Computed values

rev-vdW-DF2 run on Cl_Se + V_Se (same atomic plane) in a free-standing 2H-MoSe2 ML (remark: not checked against measurements) finished: complex binding energy (positive if bound) for neutral pair from neutral constituents = 0.50 eV
HSE06 ΔSCF on r2SCAN+rVV10 geometries run on hydroxylated monoclinic HfO2(-111), with 2.3 terminal OH, 2.3 bridging OH and 2.3 H2O per nm², F atom (in C5HF6O2; bonded to C; one of 6 alike) of reacted hexafluoroacetylacetone (enol) (split into C5HF6O2 (on Hf) and H (on O)), coverage 0.76 per nm² (remark: not checked against measurements; other products may be lower) finished: F 1s binding energy shift with respect to F bonded to C in Hhfac vapor, average of 6 like atoms = -1.12 eV
HSE06 hybrid DFT run on 1T-HfS2 (P-3m1), Ti on Hf's site (remark: this method missed its lab check on levels) finished: emission linewidth at 300 K for hole capture by the -1 charge state = 0.38 eV
LAK on r2SCAN geometries run on a-In–Ga–Zn–O with cation ratio In:Ga:Zn = 4:2:3, H atom (neighbours Ga at 1.69 Å (which has 4 O), In at 1.91 Å (3 O); nearest O at 2.60 and 2.64 Å) at an O vacancy holding one H (charge 0; as H on metal; the missing O was bonded to 2 In and 1 Zn; nearest metals Zn at 1.9 Å, In at 1.9 Å, In at 2.9 Å, In at 2.9 Å and Ga at 3.2 Å) (remark: not checked against measurements; a learned potential made the glass; this form is never the stable one in HSE06) finished: isotropic hyperfine constant A_iso of ¹H = 136 MHz, ¹H hyperfine interaction along the principal axis of weakest coupling = 130 MHz, principal hyperfine parameter A_ii of ¹H (second largest in magnitude) = 132 MHz, ¹H A-tensor principal value (largest by absolute value) = 145 MHz